DFT results

Th2S3-type Ti2O3 (space group Pnma), (100) surface, 15.6 Å film / SevenNet-l3i5 (machine-learned potential) / surface energy per unit area: 1.32 J/m2
TiCu (110) surface (space group P4/mmm), 3.7 Å thick / LDA / surface energy per unit area: 2.03 J/m2